Computed values

formula; symmetry; method; result
PuBe13; Fm-3c; r²SCAN; "nearest neighbours (Be–Be) 2.15 Å; nearest neighbours (Pu–Be) 3.01 Å"
Ca2CuGa3Al4; P-4m2; r²SCAN; "nearest neighbours (Cu–Al) 2.52 Å; nearest neighbours (Ga–Al) 2.52 Å; nearest neighbours (Ca–Al) 3.21 Å"